DFT results

The band of the antisymmetric C-H stretch of CH2 bonded to two C (mixed with the C-H stretch of CH bonded to two C and Ir; 3 modes per cell) at the reacting site after the step O-H* + Ir(EtCp)(cod) → O-Ir(cod)* + EtCpH (cod = 1,5-cyclooctadiene) on Q³ α-cristobalite SiO2(101) surface (4.9 SiOH nm⁻²) (1.6 nm² cell) was studied in r2SCAN+rVV10 (remark: such values missed their lab check in r2SCAN+rVV10; the product may have lower forms), where its ω_harm (intensity-weighted mean) equals 3074 1/cm, its ν_anh (Morse estimate) equals 2942 1/cm and its harmonic freq. (deuterated, H → D) equals 2274 1/cm.

Si on Hf's site next to Si on Hf's site in HfO2 [Pca21] (charge +1, spin 1/2, about C1 symmetry, nucleus: O with 1 Si at 1.76 Å and 2 Hf at 2.17 to 2.29 Å, 2.23 Å from the atom with the most spin) was studied in HSE (remark: a lower, rearranged state exists; the electron may be partly the host's own), where its N_p↑ − N_p↓ in the atom's PAW sphere equals 0.191 electrons.

substitutional hydrogen on an oxygen site, H_O, in amorphous indium gallium tin oxide (In:Ga:Sn = 4:1:1) (Fermi level at the conduction band minimum, against ½O2 and ½H2) was studied in HSE (remark: a learned potential made the glass; not checked against measurements), where its σ(E_f) over sites, q = +1 equals 0.37 eV.

Within PBEsol ΔSCF on r2SCAN+rVV10 geometries, a C atom (bonded to H and 2 C, and to Mo of the surface; one of 2 alike) of intact adsorbed MgCp2 on bare (110)-oriented molybdenum surface (coverage 0.89 per nm²) (remark: its lab check passed, but had no case like this; partly dissociated, with a bond stretched by over 18%) is found to have a C 1s BE (vs. E_F, one-point calibration to experiment) of 284.19 eV.

Within PBEsol on HSE06 geometries, a substitutional Ga atom adjacent to a Mn interstitial in c-Si (charge 0, spin 2, about Cs symmetry, nucleus: Si with 4 Si at 2.34 to 2.43 Å and 1 Mn at 2.45 Å, 2.45 Å from the atom with the most spin) is found to have a net spin within the atom's Voronoi cell of 0.068 electrons.

Within transition-state theory on RPBE with r2SCAN+rVV10's prefactor, a single Sn adatom at a close-packed step of Cu(100) (remark: the same calculation in r2SCAN+rVV10 missed its lab check on barriers; the prefactor is assumed, and may be tenfold off) is found to have an exchange rate per path for step descent at 25 °C of 870000 s⁻¹, an exchange rate per path for step descent at 100 °C of 1.7e+07 s⁻¹, an exchange rate per path for step descent at 250 °C of 5e+08 s⁻¹ and an exchange rate per path for step descent at 400 °C of 3.3e+09 s⁻¹.

the reaction Ru(MeCp)2* → Ru(MeCp)* + (MeCp)* on Ru(0001) precovered with 7.5 CO per nm² (1.59 nm² cell) was studied in RPBE//rev-vdW-DF2 (remark: the reactant is unbound in this method, so this means little), where its reaction barrier measured from the adsorbed reactant equals 1.36 eV.

Within DD-RSH-CAM, a substitutional Fe impurity at the Zr site in tetragonal ZrO2 (remark: this charge state isn't settled) is found to have a d_min(Fe–O), q = +6 of 1.89 Å, a distance of the Fe atom from the lattice site, charge +6 of 0.63 Å, a d_min(Fe–O), q = +4 of 1.82 Å, a distance of the Fe atom from the lattice site, charge +4 of 0.75 Å, a d_min(Fe–O), q = +3 of 1.82 Å and a distance of the Fe atom from the lattice site, charge +3 of 0.70 Å.

Within RPBE//r2SCAN+rVV10, the reaction Ge2H6(g) → GeH3* + GeH3* (dissociative adsorption; GeH3 goes to the B atom and GeH3 to the Ge atom) at the two atoms of one dimer (bare Ge and bare B) on otherwise H-passivated Ge(001)-2×1 surface (2.56 nm² cell) (remark: not checked against measurements; other bonds change too; the product isn't quite the equation's) is found to have an energy of the product relative to the separated reactants of -0.01 eV.

Within PBEsol with spin-orbit coupling, a single CuInP2S6-type layer of CuGaP2S6 (relaxed from a polar start, dipole pointing up) (remark: not checked against measurements; another form is lower than the polar one) is found to have an energy of the valence band top at the Gamma point measured from the vacuum level above of -5.755 eV and a conduction band minimum at Γ relative to the top vacuum level of -4.177 eV.

A substitutional F impurity at the O site adjacent to a substitutional Mg impurity at the Al site in θ-Al2O3 [C2/m, #12] (charge -1, spin 1/2, on the O site with 3 Al at a mean 1.83 Å and the Al site with 6 O at a mean 1.93 Å, about C1 symmetry, nucleus: O with 2 Al at 1.74 to 1.79 Å and 1 Mg at 1.99 Å, 3.46 Å from the atom with the most spin) was studied in r2SCAN on HSE06 geometries (remark: this charge is never the stable one; in a test radical the isotropic part was over 25% off the all-electron value), where its a_iso(¹⁷O) equals -79.0 MHz and its anisotropic ¹⁷O hyperfine coupling constant b (A∥ = a + 2b) equals -5.80 MHz.

Within optB88-vdW//rev-vdW-DF2, the reaction CHF2* → CF2* + H* on Rh(100) (remark: the same calculation in rev-vdW-DF2 missed its lab check) is found to have a reaction barrier measured from the adsorbed reactant of 0.29 eV.